[PBE] MnFePd2 [I-4m2], cell parameters taken from MnFeNi2: magnetic moment per atom = 1.69 μB per atom
[PBE] iron thiogallate (FeGa2S4), nanosheet, under an in-plane biaxial strain of +0.75%: magnetic moment per atom = 0.55 μB per atom
[r2SCAN+rVV10] VSn2S5Se [P3m1]: magnetic moment per atom = 0.11 μB per atom
[LDA] α-MnTe [P63/mmc]: magnetic moment per atom = 0.00 μB per atom
[PBE] RhCo4Ni [Cm]: magnetic moment per atom = 1.35 μB per atom
[rSCAN] HfTa2TiO8 [Pm], at 8 GPa: magnetic moment per atom = 0.08 μB per atom
[r2SCAN] RuCo [R-3m] (remark: not the ground state): magnetic moment per atom = 1.09 μB per atom
[rVV10] ReNa2Cl6 [R-3], cell parameters taken from ReAg2Cl6: magnetic moment per atom = 0.33 μB per atom